Computed values

formula, system, theory, remark, quadrupole coupling C_Q of ⁷¹Ga [MHz], field-gradient asymmetry η
underdense amorphous InGaZnO4 of density 5.53 g/cm³, "Ga atom (bonded to 4 O; 2.37 Å from the defect) at interstitial H (charge -1; as a hydroxyl; nearest metals Ga at 2.4 Å, Ga at 2.5 Å, Zn at 2.5 Å, Zn at 2.7 Å and In at 2.9 Å)", r2SCAN, "such values missed their lab check; a learned potential made the glass; metals trap two of the electrons, and in HSE06 such forms are almost never as stable as charge +1; includes a lasting rearrangement of the glass", -16.6, 0.57